| formula | space group | case | method | result |
|---|---|---|---|---|
| Zn4TeSeS2 | P-4m2 | 1 + 1 superlattice | PET-OMAD-S+D3(BJ) (machine-learned potential) | Voigt–Reuss–Hill shear modulus 29.08 GPa; modulus of elasticity (Hill average) 76.64 GPa; stiffness matrix element C11 121.1 GPa; stiffness matrix element C12 33.29 GPa; stiffness matrix element C13 57.48 GPa; stiffness matrix element C33 91.58 GPa |
| BiGaSb2Se6 | P1 | superlattice with 1/1 periodicity | MACE-MPA-0 (machine-learned potential) | Voigt–Reuss–Hill shear modulus 5.69 GPa; modulus of elasticity (Hill average) 14.87 GPa; frequency of the highest optical mode at Γ in the computed cell 224.8 cm^-1; Voigt-Reuss-Hill Poisson ratio ν_VRH 0.306; vL (polycrystal) 2.018 km s⁻¹; polycrystalline shear wave velocity 1.067 km s⁻¹ |
| HgZnCd2Se2Te2 | Pc | superlattice with 2/2 periodicity | Stillinger-Weber (force field) | Voigt–Reuss–Hill shear modulus 23.63 GPa; modulus of elasticity (Hill average) 61.56 GPa; Voigt-Reuss-Hill Poisson ratio ν_VRH 0.303; vL (polycrystal) 3.612 km s⁻¹; polycrystalline shear wave velocity 1.921 km s⁻¹; Debye temperature from elastic constants 207.3 K |
| Ti2PdPtGeSi | P-4m2 | 2 + 2 superlattice | PET-MAD-S 1.6+D3(BJ) (machine-learned potential) | Voigt–Reuss–Hill shear modulus 64.44 GPa; modulus of elasticity (Hill average) 170.3 GPa; stiffness matrix element C11 256.4 GPa; stiffness matrix element C12 92.39 GPa; stiffness matrix element C13 128.1 GPa; stiffness matrix element C33 219.4 GPa |
| Co6MoW | P-6m2 | - | SevenNet-0 (machine-learned potential) | Voigt–Reuss–Hill shear modulus 73.44 GPa; modulus of elasticity (Hill average) 202.0 GPa; stiffness matrix element C11 385.0 GPa; stiffness matrix element C12 245.2 GPa; stiffness matrix element C13 196.7 GPa; stiffness matrix element C33 380.6 GPa |
| NbTaN2 | Imm2 | superlattice with 1/1 periodicity | MACE-MPA-0 (machine-learned potential) | Voigt–Reuss–Hill shear modulus 145.1 GPa; modulus of elasticity (Hill average) 380.8 GPa; frequency of the highest optical mode at Γ in the computed cell 508.9 cm^-1; Voigt-Reuss-Hill Poisson ratio ν_VRH 0.312; vL (polycrystal) 6.811 km s⁻¹; polycrystalline shear wave velocity 3.562 km s⁻¹ |
| SnTiBiLiO6 | R3 | superlattice with 1/1 periodicity | MACE-MPA-0 (machine-learned potential) | Voigt–Reuss–Hill shear modulus 51.75 GPa; modulus of elasticity (Hill average) 134.2 GPa; stiffness matrix element C11 199.5 GPa; stiffness matrix element C12 92.92 GPa; stiffness matrix element C13 60.65 GPa; stiffness matrix element C33 170.5 GPa |
| SnPbSSe | P3m1 | 1 + 1 superlattice | PET-MAD-S 1.6 (machine-learned potential) | Voigt–Reuss–Hill shear modulus 15.78 GPa; modulus of elasticity (Hill average) 38.84 GPa; stiffness matrix element C11 56.85 GPa; stiffness matrix element C12 22.48 GPa; stiffness matrix element C13 14.43 GPa; stiffness matrix element C33 23.98 GPa |